Simulation summary

Calculations on an O atom (bonded to H and C, and to Al of the surface) of intact adsorbed iPrOH on a-Al₂O₃ with OH coverage of 7.2 nm⁻² (adsorbed at an areal density of 0.90/nm²) with r2SCAN ΔSCF on r2SCAN+rVV10 geometries (remark: one small patch, and a learned potential made the glass; the surface is metastable, as it has a lower form) yield a core-level O 1s binding energy (from the vacuum level of the adsorbate-free surface, calibrated to one measured line) of 539.45 eV, a core-level O 1s binding-energy shift (relative to the substrate's own line) of 3.42 eV, an initial-state part of the O 1s shift (relative to the substrate's own line) of 2.61 eV and a final-state (screening) part of the O 1s shift (relative to the substrate's own line) of 0.81 eV.
With HSE06 ΔSCF on r2SCAN+rVV10 geometries, we obtain for an O atom (in C2H4O2; bonded to C, and to Si of the surface) of reacted acetic acid (turned into C3H7O2 (with CH3 from the slab, on Si)) on amorphous SiO2 with 2.1 OSiMe3 and 2.1 OH per nm² (coverage 0.69 per nm²) (remark: its lab check passed, but had no case like this; one small patch, and a learned potential made the glass; the surface is metastable, as it has a lower form; other products may be lower) a core-level O 1s binding energy (from the vacuum level of the adsorbate-free surface, calibrated to one measured line) of 536.51 eV and a core-level O 1s binding-energy shift (relative to the substrate's own line) of -1.04 eV.
Calculations on a surface O atom (bonded to H and 2 Hf, and to Hf of the adsorbate; 0.5 Å below the adsorbate-free surface's top heavy atom) beside reacted HfBr4 (split into Br3Hf (on Hf and O) and Br (on Hf)) on hydroxylated monoclinic HfO2(-111), with 2.3 terminal OH and 2.3 bridging OH per nm² (coverage 0.76 per nm²) with r2SCAN ΔSCF on r2SCAN+rVV10 geometries (remark: its lab check passed, but had no case like this; other products may be lower) yield a core-level O 1s binding energy (from the vacuum level of the adsorbate-free surface, calibrated to one measured line) of 537.51 eV, a core-level O 1s binding-energy shift (relative to the substrate's own line) of 2.31 eV, an initial-state part of the O 1s shift (relative to the substrate's own line) of 1.46 eV and a final-state (screening) part of the O 1s shift (relative to the substrate's own line) of 0.85 eV.